compound & symmetry & functional & remark & near-Fermi-level density of states (DOS, window half-width ≈ 0.2 eV) [states/eV per atom] & average electron speed at the Fermi level [10⁵ m/s] \\
\hline
tetragonal VZn & P4/nmm, #129 & r2SCAN meta-GGA & doubtful & 0.710 & 2.900 \\